Simulation summary

At the r²SCAN+rVV10 level, tetragonal TlSe shows a share of Tl s in the valence edge of 28 %. At the r²SCAN level, TlVO3 (Pbcm, No. 57) shows a share of Tl s in the valence edge of 29 %. According to r²SCAN+rVV10, TlCuSe (P63/mmc) has a share of Tl s in the valence edge of 1 %. At the r²SCAN+rVV10 level, Tl2LaBr5 (Pnma, No. 62) shows a share of Tl s in the valence edge of 32 %. According to r²SCAN+rVV10, KTlCl2 (P4/mmm, No. 123) has a share of Tl s in the valence edge of 39 %. According to r²SCAN+rVV10, Tl3ScCl6 (P2_1/c, No. 14) has a share of Tl s in the valence edge of 31 %. At the r²SCAN+rVV10 level, TlGdSe2 (R-3m, No. 166) shows a share of Tl s in the valence edge of 20 %.